WReTe2 [Pm]
functional: a sum over the Fermi surface (r2SCAN on LDA's structure, without spin-orbit coupling)
direction-averaged plasma frequency: 1.80 eV
smallest principal plasma frequency: 0.21 eV
plasma frequency maximized over polarization directions: 3.10 eV
root-mean-square Fermi speed ⟨v_F²⟩^(1/2): 4.08 10⁵ m/s
bulk resistivity times mean free path, ρ$_{0λ}$: 66.9 10⁻¹⁶ Ω m²
(ρλ)_min (best transport axis): 22.9 10⁻¹⁶ Ω m²

ThTc2Si2 [I4/mmm]
functional: r2SCAN meta-GGA
computed E$_{g}$: 0.0 eV

ordered LiMg$_{0.5}$Hg$_{0.5}$ [F-43m]
functional: r2SCAN meta-GGA
enthalpy of formation: -0.3 eV/atom

CaMgV$_{2}$O$_{7}$ [C2]
functional: a learned potential, harmonic, on a structure that the potential relaxed and DFT didn't
frequency of the softest zone-centre optic mode with a machine-learning interatomic potential (negative when imaginary): 35 1/cm
MLIP highest zone-center phonon frequency without the non-analytical correction: 915 1/cm
lowest phonon frequency at cell-doubling wavevectors from a machine-learning potential (negative if imaginary): -30 1/cm
largest imaginary phonon frequency from a machine-learning potential (given as negative, 0 if none): -43 1/cm
MLIP maximum phonon frequency: 998 1/cm

Ho$_{5}$Mg$_{3}$P$_{5}$S$_{2}$ [P3m1]
functional: r2SCAN meta-GGA
enthalpy of formation: -1.6 eV/atom

LiAgF4 [C2/c]
functional: HSE06 hybrid DFT
computed E$_{g}$: 3.8 eV

Ca2GeAsCl5 [P3m1]
functional: r2SCAN+rVV10
atomic volume: 27 Å3/atom

YCuO$_{3}$ [P6$_{3}$/mmc]
functional: r2SCAN meta-GGA
enthalpy of formation: -2.2 eV/atom

NaBrF4 [I4/mcm]
functional: r2SCAN, of the electrons alone, at long wavelengths
refractive index (RI): 1.564
birefringence magnitude: 0.112

NbMoSe4 [Pm]
functional: rev-vdW-DF2
net spin moment: 0.0 μB per atom

Ba2AsCl [R-3m]
functional: r2SCAN+rVV10
net spin moment: 0.0 μB per atom

La$_{3}$SbN [Pm-3m]
functional: anisotropic Eliashberg theory in PBEsol
T$_{c}$ (aniso. Eliashberg): 5.0 K